DFT results

TiNb7 (I4/mmm, No. 139), (100) face, thickness t = 4.6 Å; AM05 (remark: doubtful); N(E) within ~0.2 eV of EF: 1.390 states/eV per atom
In3Ga3P2As4 (P3m1), Cd substituting for In (next to 4 P), 1 in 9; LDA (remark: doubtful: it includes the strain energy of another functional's geometry); ΔE_sub: 0.89 eV
Sr2CoNbO6 (Fm-3m, No. 225), neutral Nb-on-Co antisite, 40-atom cell, chemical potentials of the pure elements; PBEsol (remark: doubtful); E_form: -3.89 eV
Pd2NiAu3Sn6 (C2/m), (110) surface, 12.1 Å film; r²SCAN; N(E) within ~0.2 eV of EF: 0.491 states/eV per atom
VPt2Pd6 (Fmmm, No. 69), (100) face, thickness t = 7.7 Å; HSE06 (remark: doubtful: it includes the strain energy of another functional's geometry); surface energy: 1.73 J/m2
Cu2ZnBr4 (I-42m); PBEsol; compression modulus: 23 GPa
Sr2Pd (I4/mcm, No. 140), (100) face, thickness t = 7.4 Å; SCAN+rVV10 (remark: doubtful: it includes the strain energy of another functional's geometry); surface energy: 0.40 J/m2
Rb2NaHgF6 (I4/m), (100) surface, 12.3 Å film; PET-MAD-S 1.6 (machine-learned potential); surface energy: 0.43 J/m2